r²SCAN gives substitutional Nb on the W site in C11b WSi<sub>2</sub> (biaxial ε<sub>∥</sub> = +2% on (001), doping level 1/9) (remark: doubtful: it includes the strain energy of another functional's geometry) a substitution energy E<sub>sub</sub> of -0.5 eV.